Computed values

Calculations on a Si dangling bond (backed by three O) with P in place of the Si near the interface of SiO2 on Si0.5Ge0.5(001) strained to Si (3.2 Å into the amorphous SiO2 from interface 2) with r²SCAN (remark: one site in one model; not checked against measurements) yield a passivation reaction energy (negative if exothermic) exchanging atoms with black P and Si (Fermi level at mid-gap of Si0.5Ge0.5) of 1.07 eV.